Computed values

Calculations on an In atom (with a share of the trapped electrons; neighbours O at 2.11, 2.13 and 2.21 Å; nearest metal In at 2.93 Å; 2.74 Å from the defect) at interstitial H (charge -1; as a hydroxyl; nearest metals Ga at 2.5 Å, Ga at 2.6 Å, In at 2.7 Å, In at 2.7 Å and In at 2.8 Å) in amorphous indium gallium zinc oxide with an atomic ratio of In:Ga:Zn = 2:1:1 with r2SCAN meta-GGA (remark: not checked against measurements; a learned potential made the glass; metals trap two of the electrons, and in HSE06 such forms are almost never as stable as charge +1; includes a lasting rearrangement of the glass; without the cell's charged background, about 0.2 eV higher per unit of positive charge; with the core hole its sign may differ) yield an initial-state In 1s binding energy relative to the average for indium in the defect-free film of 0.49 eV and an initial-state In 1s core-level binding energy shift relative to the same atom in the defect-free structure of 0.57 eV. Calculations on interstitial Mo in 4H-SiC (P63mc) (net spin 1 μB at charge +1 and 0 μB at charge 0) with HSE06 hybrid DFT yield a (+/0) level relative to the valence band maximum of 1.90 eV and a (+/0) level's depth below the conduction band minimum of 1.24 eV. With r2SCAN with HSE06 band edges, we obtain for an arsenic-for-indium substitution in ZnInGaO4 (IGZO) (R3m, #160) (in the growth that favours it most, with chemical potentials relative to the elements of -1.03 eV for As and -2.24 eV for In) (remark: not checked against measurements) an E_f(q = +2, EF = E_VBM) of -3.08 eV and a defect formation energy at mid-gap of -0.05 eV. Calculations on an O atom (bonded to 3 In and 1 Zn; 3.52 Å from the defect) at an O vacancy (charge +2; the missing O was bonded to 1 In and 3 Zn; nearest metals Zn at 2.1 Å, In at 2.2 Å, Zn at 2.3 Å, Zn at 2.4 Å and In at 3.4 Å) in a-In-Zn-O (cation ratio In:Zn = 1:3) with LAK on r2SCAN geometries (remark: such values missed their lab check; a learned potential made the glass; includes a lasting rearrangement of the glass) yield a NQCC C_Q for ¹⁷O of 2.51 MHz. With detailed balance with unit sticking on RPBE//rev-vdW-DF2, we obtain for ScI3 adsorbed on Sc/Si-terminated ScSi(010) (axes c < a < b) (remark: the same calculation in rev-vdW-DF2 missed its lab check on binding energies) a log10 of the thermal desorption rate constant k_des in s⁻¹ at 200 °C of -12.1, a log10 of the thermal desorption rate constant k_des in s⁻¹ at 300 °C of -7.0 and a log10 of the thermal desorption rate constant k_des in s⁻¹ at 400 °C of -3.4. With r2SCAN meta-GGA, we obtain for an O atom (bonded to 3 Ga; 2.82 Å from the defect) at an O vacancy holding one H (charge -1; as H on metal; the missing O was bonded to 3 Ga; nearest metals Ga at 1.6 Å, Ga at 1.8 Å, Ga at 2.1 Å, Ga at 3.4 Å and Ga at 3.6 Å) in amorphous In-Ga-Zn oxide (In:Ga:Zn = 1:3:2) (remark: such values missed their lab check; a learned potential made the glass; metals trap two of the electrons, and in HSE06 such forms are almost never as stable as charge +1; the sign means little, as η is near 1) a NQCC C_Q for ¹⁷O of -4.20 MHz and a ηQ of 0.97. Calculations on the reaction N-H* + Hf(MeCp)2Me2 → N-Hf(MeCp)Me2* + MeCpH (Hf(MeCp)2Me2 = dimethylbis(methylcyclopentadienyl)hafnium) on AlN(0001) with every outermost Al atom capped, 75% by NH2 and 25% by NH3 (1.00 nm² cell) with r2SCAN+rVV10 (remark: not checked against measurements; the polar slab has an unscreened field) yield a reaction energy to the adsorbed products, relative to the separated reactants of -0.36 eV, a ΔE_rxn (separated reactants → separated products) of 0.14 eV and an energy of desorption of the volatile product of 0.50 eV. Calculations on the formation of SiN(C(CH3)(NCH(CH3)2))(CH(CH3)2)* and I* from SiIN(C(CH3)(NCH(CH3)2))(CH(CH3)2)* on the NiSi(111) surface terminated by Ni and Si atoms with optB88-vdW//rev-vdW-DF2 (remark: not checked against measurements; the surface itself rearranges) yield an energy change of the surface reaction, each species adsorbed on its own of -0.90 eV. Calculations on a T-phase (P42/nmc) HfO2 (112) film with 8 layers of metal ions and vacuum on both sides (indexed on a 3.6 × 3.6 × 5.2 Å cell, at -3% biaxial strain, bare) with LDA on r2SCAN+rVV10 geometries (remark: not checked against measurements) yield an E_bulk(parent crystal, same strain) − E_bulk(monoclinic P21/c, unstrained) of 150.3 meV per cation. With r2SCAN+rVV10, we obtain for the etch step *CuF + *F → CuF2(g) (the Cu is an adatom, and takes F from the terrace) on Cu(100) with its terrace covered by 3.9 F per nm² (1.01 nm² cell) (remark: not checked against measurements) a reaction energy to the adsorbed products, before desorption of -0.18 eV. With r2SCAN on r2SCAN+rVV10 geometries, we obtain for a C atom (in C2H5Zn; bonded to 2 H, C and Zn) of reacted ZnEt2 (split into C2H5Zn (on O) and C2H5 (on Al)) on clean α-Al2O3(0001) (coverage 0.73 per nm²) (remark: other products may be lower) a Q_Bader of C (ground state) of -0.20 e, a Bader charge of C with the core hole (hole charge included) of -1.10 e and an adsorbate Bader electron gain in the core-hole state (overstates charge transfer) of 0.17. Calculations on the etch step *Nb + *F → NbF(g) (the Nb is an adatom, and takes F from the terrace) on Nb(110) with its terrace covered by 0.8 F per nm² (1.23 nm² cell) with RPBE//r2SCAN+rVV10 (remark: not checked against measurements) yield a reaction energy with the product kept adsorbed in its lowest-energy geometry found of 0.05 eV. With ωB97M-V//ωB97X-D3(BJ), we obtain for gaseous PdF3 (name: palladium trifluoride) a Pd 4d contribution to the orbital occupied by the extra electron at the optimized anion geometry of 66 %, a F 2p contribution to the orbital occupied by the extra electron at the optimized anion geometry of 32 % and an rms radius of the anion orbital holding the extra electron after geometry relaxation of 1.3 Å. Calculations on a free-standing 1.09 nm diameter [111] nanowire of intermetallic PtAl (P213, #198) (54 atoms per repeat, as Al27Pt27, 300 K, current along the wire) with PBEsol + non-self-consistent spin-orbit coupling on rescaled r2SCAN geometries (remark: not checked against measurements; partly reconstructed from the ideal cut; the k-mesh may miscount a channel) yield a ballistic conductance G with a rigid -0.2 eV shift of the Fermi level of 2.32 G₀, a ballistic conductance G with a rigid -0.1 eV shift of the Fermi level of 2.46 G₀, a ballistic conductance G with a rigid +0.1 eV shift of the Fermi level of 2.25 G₀ and a ballistic conductance G with a rigid +0.2 eV shift of the Fermi level of 2.64 G₀. Calculations on the gas-phase dissociative electron attachment e⁻ + WOCl4(SMe2) → WOCl3(SMe2) + Cl⁻ with B2GP-PLYP-D3(BJ)//ωB97X-D3(BJ) (remark: not checked against measurements) yield a 0 K thermochemical threshold energy of -0.98 eV. With r2SCAN-D4//ωB97X-D3(BJ), we obtain for the gas-phase electron–ClCN collision process yielding the CN⁺ fragment ion, a neutral Cl atom and 2 free electrons (parent molecule: cyanogen chloride) a 0 K thermochemical threshold energy of 18.35 eV. Calculations on the reactant complex of the gas-phase protolysis CuI + CH3OH → Cu(CH3O) + HI (singlet) with r2SCAN-D4//ωB97X-D3(BJ) (remark: not checked against measurements) yield an enthalpy relative to the separated reactants at 298 K of -121.1 kJ/mol. With r2SCAN+rVV10, we obtain for (tert-butyl)phosphine adsorbed on amorphous SiO2 with 4.1 OH per nm² (1.45 nm² cell) (remark: not checked against measurements; one patch of a glass that a learned potential made; the slab has a lower form) a molecular adsorption energy (negative if bound) of -0.85 eV. With r2SCAN-D4//ωB97X-D3(BJ), we obtain for the gas-phase dissociative ionization e⁻ + Rh(allyl)(CO)2 → Rh(CO)2 + allyl⁺ + 2 e⁻ (remark: not checked against measurements) a 0 K thermochemical threshold energy of 11.47 eV. Calculations on one impact of a neutral 4 eV Xe atom on clean Pt(111) (incident at 45° from the normal, on a line that passes 1.71 Å from Pt at the top and 0.47 Å from Pt at the top, slab at 0 K, depths below the host's highest atom, negative above it) with r2SCAN molecular dynamics (remark: one trajectory, not a mean) yield a projectile dNN (t = 142.2 fs) of 2.33 Å, a projectile dNN (t = 172.2 fs) of 2.60 Å, a projectile dNN (t = 244.2 fs) of 2.89 Å, a projectile dNN (t = 304.2 fs) of 3.49 Å, a projectile dNN (t = 364.2 fs) of 4.23 Å and a projectile dNN (t = 430.2 fs) of 4.73 Å. With r2SCAN meta-GGA, we obtain for the bcc W(110)/F (12.3 atoms/nm²)/bcc W(110) interface (listed from the bottom up, close-packed rows parallel) (remark: this method missed its lab check; an idealized interface; the parted faces rebuild) a work of separation along the weakest cleavage plane of 1.56 J m-2. Calculations on an antimony-for-aluminum substitution in Al7BN8 (Cm, #8) (an ordered alloy, on the 4b site with 4 N neighbours at a mean 1.90 Å) with DD-RSH-CAM (remark: a charge may not be stable) yield a (2+/+) level relative to the valence band maximum of 3.38 eV, a (2+/+) level's depth below the conduction band minimum of 2.54 eV, a (+/0) level relative to the valence band maximum of 3.41 eV and a (+/0) level's depth below the conduction band minimum of 2.51 eV. Calculations on the reaction BCl3 → BCl2* + Cl* (dissociative adsorption) on clean Ru(0001) (1.01 nm² cell) with RPBE//r2SCAN+rVV10 (remark: not checked against measurements) yield a binding energy before reaction (negative if bound) of -0.23 eV and a ΔE_rxn from the separated reactants to the product of -1.01 eV. With r2SCAN+rVV10, we obtain for the reaction Hf(NMe2)3* → Hf(NMe2)2* + NMe2* (further dissociation; following Hf(NMe2)4 → Hf(NMe2)3* + NMe2*; the grafted Hf is bonded to one N of the surface) on bare (0001) surface of β-Si3N4 (1.50 nm² cell) (remark: other bonds change too) a zero-point contribution to the forward activation energy, from the start of the path of -0.02 eV.